First-principles data

formula & space group & functional & remark & top optical phonon [cm⁻¹] \\
\hline
VPt2Ni2 & C2/m & PET-OMat-S (machine-learned potential) & without LO-TO splitting & 227 \\